trigonal SnZrNb₂S₈ (space group #156), neutral vacant Nb site (Va(Nb)) (site 1 of 2), 48-atom supercell / r2SCAN+D3(BJ) / mean outward shift of the defect site's first shell of neighbours 0.007 Å / largest shift of a host atom 0.259 Å
trigonal Hf₆NO (space group #163), P substituting for N (P(N)), 1 out of 4 / r2SCAN (remark: doubtful) / substitution energy 2.51 eV
Ag5In3 (space group P3m1), Pt substituting for Ag (site 3 of 5), 1 in 20 / TASK / density of states within about 0.4 eV of the Fermi level 0.303 states/eV per atom
orthorhombic YLu₂AlLa₁₂O₄ (space group #25) / HSE06 / density of states within about 0.4 eV of the Fermi level 0.733 states/eV per atom
SrCl4 (space group P-1), Te substituting for Cl (site 3 of 4), 1 in 24 / WC / calculated widest gap near the Fermi level 1.036 eV / calculated gap between filled and empty levels 0.336 eV
triclinic Hg₂ZnCd₃S₂Se₄ (space group #1) / PBEsol (remark: doubtful: it relaxed to a cell whose proportions differ from the given one's by over 8%) / bulk modulus 57 GPa
Ti3Pd5 (space group P4/mmm), Cd substituting for Pd (next to 5 Pd and 5 Ti), 20% Cd / mTASK / density of states within about 0.4 eV of the Fermi level 0.677 states/eV per atom
tetragonal Pt₄Ni₃Sn (100) surface (space group #139), film 3.9 angstroms in thickness / PBEsol+DMFT / calculated band gap 0.00 eV